With r2SCAN, we obtain for a sheet of ZrTe2O8 (on the lattice of ZrMo2O8) an ionization energy of 9.41 eV.
With WC, we obtain for a freestanding sheet of GaS (gallium(II) sulfide) (biaxially strained in plane by +2.4%) an ionization energy of 6.07 eV.
Calculations on a freestanding sheet of CdTeMoO₆ (εyy = +3%, other strain components zero, y in-plane and ⊥ shortest lattice vector) with r2SCAN yield an ionization energy of 8.38 eV.
With HSE06@PBE, we obtain for a freestanding sheet of Al₄TeSeS₂ (remark: doubtful) an ionization energy of 5.87 eV.
Calculations on a freestanding sheet of GeS₂ (germanium disulfide) with SCAN yield an ionization energy of 5.95 eV.
With HSE06@PBE, we obtain for a sheet of Ga2TeSe (remark: doubtful) an ionization energy of 5.58 eV.
With PBE, we obtain for a freestanding sheet of Ga₂SeS (biaxially strained in plane by +3%) (remark: doubtful) an ionization energy of 5.77 eV.
Calculations on a sheet of SbAlSe2Te with HSE06 (remark: doubtful) yield an ionization energy of 5.19 eV.
Calculations on a freestanding sheet of CdSc₂Se₄ (fixed MgSc₂Se₄ cell) with PBE yield an ionization energy of 5.50 eV.
Calculations on a sheet of InSe (+4% uniaxial strain along a shortest lattice vector, other dimensions held) with HSE06 yield an ionization energy of 5.75 eV.
Calculations on a freestanding sheet of GeBiSbTe₄ (biaxially strained in plane by -1%) with PBE (remark: doubtful) yield an ionization energy of 4.60 eV.
Calculations on a freestanding sheet of RbF (rubidium fluoride) with PBEsol yield an ionization energy of 5.61 eV.
With PBEsol, we obtain for a freestanding sheet of MoW₃Se₈ (biaxially strained in plane by +1%) an ionization energy of 5.24 eV.
Calculations on a sheet of HfSeTe (+2% biaxial strain in its plane) with PBE yield an ionization energy of 4.87 eV.
Calculations on a sheet of Bi2S3 with LDA yield an ionization energy of 6.52 eV.
With rev-vdW-DF2, we obtain for a sheet of SnGeSeTe (+1.6% uniaxial strain along a shortest lattice vector, other dimensions held) (remark: doubtful) an ionization energy of 4.18 eV.